Simulation summary

- beta-silicon nitride [P6$_3$/m], missing nitrogen atom complexed with magnesium at the silicon position, charge -2, spin 1/2, on the N site with 3 Si at a mean 1.73 Å, about Cs symmetry, nucleus: Si with 3 N at 1.78 Å, with the most spin: r²SCAN on HSE06 geometries (remark: the isotropic part lacks core polarization) ²⁹Si a$_{iso}$ -849 MHz, silicon-29 dipolar hyperfine coupling constant (A∥ − A$_{iso}$)/2 -33.0 MHz